Simulation summary

At the DFT-PBEsol level, a neutral Co vacancy defect (Vac_Co) (site 2 of 3) in Co5Ag3 (#10) (32-atom cell) shows a density of states within about 0.4 eV of the Fermi level of 1.136 states/eV per atom, a spin polarisation near the Fermi level of -71.81 %, a net spin moment of the cell of 32.34 μB and a largest spin moment on one atom of 1.801 μB.
According to HISS, Zn-site Au (Au_Zn) (site 2 of 3) in BaZn5 (#63) (1 in 20) has a density of states within about 0.4 eV of the Fermi level of 0.353 states/eV per atom.
At the hybrid DFT (HSE06) level, a neutral La antisite on the Pd site (La_Pd) in La2PdAs2 (#194) (30-atom cell) shows a density of states within about 0.4 eV of the Fermi level of 0.265 states/eV per atom.
At the hybrid DFT (HSE06) level, a neutral Pt antisite on the Pd site (Pt_Pd) in PtPdIn (#12) (36-atom cell) shows a density of states within about 0.4 eV of the Fermi level of 0.259 states/eV per atom.
At the optB88-vdW level, chromium (#223) shows a density of states within about 0.4 eV of the Fermi level of 0.867 states/eV per atom.
According to MS-PBEl, PtSbTe (#198) has a density of states within about 0.4 eV of the Fermi level of 0.460 states/eV per atom.
According to DFT (r2SCAN), HfZr2N (Immm) has a density of states within about 0.4 eV of the Fermi level of 0.524 states/eV per atom.
According to rVV10, Y substituting for W in D019 WIr3 (P63/mmc) (25% Y) has a density of states within about 0.4 eV of the Fermi level of 0.506 states/eV per atom.
According to DFT (r2SCAN), N-site P (P_N) (site 2 of 2) in CrWN2 (#8) (1 in 16) has a density of states within about 0.4 eV of the Fermi level of 0.368 states/eV per atom, a spin polarisation near the Fermi level of 6.31 %, a net spin moment of the cell of 0.803 μB and a largest spin moment on one atom of 2.905 μB.
At the r2SCAN+rVV10 level, Zr2PtNi3Si4 (#115) shows a density of states within about 0.4 eV of the Fermi level of 0.433 states/eV per atom.
According to DFT-PBEsol, Rh substituting for Co (site 1 of 2) in Ti6Co7Al16 (Fm-3m) (1 in 7) has a density of states within about 0.4 eV of the Fermi level of 0.722 states/eV per atom.
At the DFT (r2SCAN) level, Au substituting for Ni (11-fold site) in Ni5Si2 (P2/m) (1 in 20) shows a density of states within about 0.4 eV of the Fermi level of 0.533 states/eV per atom.
According to optB88-vdW, Hf2VN3 (#164) (remark: doubtful) has a density of states within about 0.4 eV of the Fermi level of 0.543 states/eV per atom.
At the hybrid DFT (HSE06) level, Sc3Ni4Ge4 (#71) shows a density of states within about 0.4 eV of the Fermi level of 0.337 states/eV per atom.
At the vdW-DF2 level, SrCaCu4O6 (#25) shows a density of states within about 0.4 eV of the Fermi level of 0.298 states/eV per atom.
According to DFT (r2SCAN), a neutral C interstitial in TiIn3 (I4/mmm) (36-atom cell) has a density of states within about 0.4 eV of the Fermi level of 0.434 states/eV per atom.